Calculated properties

According to Boltzmann equation in r2SCAN, with Cr's mass set to 27, magnesium chromite (MgCr2O4) (Fd-3m) (temperature: 300, mass of: Cr, mass: 27.0) (remark: without scattering by spins) has a κL along b at 300 K (r2SCAN, phonon BTE, modified mass for one element) of 62.70 W m⁻¹ K⁻¹ and a κph ∥ c (300 K, phonon BTE, DFT-r2SCAN, modified mass for one element) of 62.70 W m⁻¹ K⁻¹.
According to Meep, on r2SCAN, Ba4Pb3Ti4Nb4O24 (P-3m1) has a wire-grid extinction ratio (ER) at λ = 248 nm of 35.1 dB and an optical transmission through the wire-grid polarizer (WGP) at 248 nm of 43 %.